First-principles data

La4CSeS2 (P2/m, #10) by MS-PBEl → volume 25.4 Å³/atom
Mn3HgS2Se2 (R3m, #160) by WC (remark: not the ground state) → density of states within about 0.2 eV of the Fermi level 0.216 states/eV per atom, spin polarisation near the Fermi level -67.25 %, largest spin moment on one atom 4.372 μB
CaLaPdCu (Amm2) by MACE-MPA-0 (machine-learned potential) → lowest optical phonon at the zone centre (negative if imaginary) 77.81 cm⁻¹
Sr2MgAl (P4mm, #99) by r²SCAN-L → volume 34.3 Å³/atom